DFT results

Calculations on RbBaLaTi3O9 (space group Cm) with DFT (r2SCAN) yield a D_calc of 5.72 g/cc, an E_compound − E_competing phases of 12 meV/atom and a cohesion energy of 6.42 eV/atom. Calculations on Nb₂N₃ (space group R-3c) with DFT (r2SCAN) yield a total magnetic moment per atom of 0.00 μ_B/atom.